Calculated properties

rutile TiO2 (P4_2/mnm), Y_Ti, charge 0, spin 1/2, about C1 symmetry, nucleus: Ti with 6 O at 1.83 to 2.11 Å, 2.11 Å from the atom with the most spin; DFT-HSE06 (remark: the sign means little, as η is near 1); CQ(⁴⁷Ti): -18.1 MHz; asymmetry parameter η: 0.93